First-principles data

According to PBEsol on rescaled r²SCAN geometries, OsSi (Pm-3m) (remark: not checked against measurements) has a bulk ballistic G/A along [110] (T = 300 K) of 0.470 ×10¹⁵ S/m².

According to PBEsol on rescaled r²SCAN geometries, Os$_2$Al$_3$ (I4/mmm, No. 139) (remark: not checked against measurements) has a bulk ballistic G/A along [110] (T = 300 K) of 0.579 ×10¹⁵ S/m².